When YbAl2 (Fd-3m) is calculated with PBEsol, the formation energy per atom is -0.4 eV atom⁻¹.